r²SCAN+rVV10 gives CF2 on a clean silicon (100) surface, p(2×2) reconstruction with asymmetric (buckled) dimers (coverage 0.85 per nm², intact) a net Bader charge of the adsorbate of -1.26 e and a VL shift upon adsorption of 0.18 eV.

r²SCAN+rVV10 predicts that N2 adsorbate on a hydroxylated monoclinic HfO2(-111) surface with terminal and bridging OH coverages of 2.3 and 2.3 per nm², respectively (coverage 0.76 per nm², intact) has a net Bader charge of the adsorbate of -0.01 e and a VL shift upon adsorption of -0.11 eV.